1. ordered Hf0.5Ti0.5CoSb in R3m, rhombohedral, (11-20) slab, 4.2 Å thick film: PET-OMat-S (machine-learned potential) E_surf 1.57 J m⁻²
2. ordered HgS0.5Se0.5 in P3m1, trigonal, (11-20) slab, 6.4 Å thick film: PBE+D3(BJ) (remark: doubtful: it includes the strain energy of another functional's geometry) E_surf 0.32 J m⁻²
3. Si3CGe2 in I-4m2, tetragonal, (100) slab, 3.6 Å thick film: PBE E_surf 0.75 J m⁻²
4. CsCd4P3 in R-3m, (11-20) surface, 10.9 Å film: r²SCAN E_surf 0.45 J m⁻²
5. BaThTe4 in C2/m, monoclinic, (110) slab, 5.7 Å thick film: PBEsol E_surf 0.52 J m⁻²
6. monoclinic cobalt monogermanide in C2/m, monoclinic, (100) slab, 11.3 Å thick film: r²SCAN (remark: doubtful: it includes the strain energy of another functional's geometry) E_surf 1.85 J m⁻²
7. ZnSiN2 (zinc silicon nitride) in R3m, rhombohedral, (11-20) slab, 4.6 Å thick film: PET-OMAD-S (machine-learned potential) E_surf 1.48 J m⁻²
8. Sr3As4 in Fdd2, orthorhombic, (010) slab, 8.9 Å thick film: PBEsol E_surf 0.55 J m⁻²
9. In6SbAs2P3 in P31m, trigonal, (10-10) slab, 19.5 Å thick film: PBEsol (remark: doubtful: it includes the strain energy of another functional's geometry) E_surf 0.49 J m⁻²
10. MgHfTiO5 in C2/m, (100) surface, 10.0 Å film: PBEsol E_surf 1.43 J m⁻²
11. Nb2WMo2 in R-3m, rhombohedral, (10-11) slab, 11.3 Å thick film: LDA (remark: doubtful: it includes the strain energy of another functional's geometry) E_surf 3.59 J m⁻²
12. ordered Hf0.25Ti0.75 in Imm2, orthorhombic, (100) slab, 9.0 Å thick film: revPBE (remark: doubtful: it includes the strain energy of another functional's geometry) E_surf 1.84 J m⁻²
13. zinc-blende titanium carbide in F-43m, cubic, (110) slab, 6.7 Å thick film: r²SCAN (remark: doubtful: it includes the strain energy of another functional's geometry) E_surf 2.09 J m⁻²; vs measured: TiC (Fm-3m): mean surface energy 1.19 J/m² (face)
14. Pt3Pd2 in C2/m, monoclinic, (001) slab, 8.7 Å thick film: PBEsol E_surf 2.04 J m⁻²
15. BaMgSi in P4/nmm, (100) surface, 4.6 Å film: rev-vdW-DF2 (remark: doubtful: it includes the strain energy of another functional's geometry) E_surf 0.67 J m⁻²
16. ordered In0.5Ga0.5Se0.5Te0.5 in C2, monoclinic, (100) slab, 12.7 Å thick film: MACE-MPA-0 (machine-learned potential) E_surf 0.10 J m⁻²